DFT-PBE gives CuGaTe2 (space group C2/m) (remark: doubtful: it relaxed to a cell whose proportions differ from the given one's by over 8%) an atomic volume of 23.0 Å³/atom.